Calculated properties

HSE06 run on RuIrCu, slab model of the (101) surface, approximately 10 Å thick, with Ag on the outermost Cu sites finished: work function = 4.5 eV
PBEsol run on (10-10) Cs2UI6 surface (space group P-3m1, No. 164), 7.1 Å thick film (remark: doubtful) finished: work function = 3.8 eV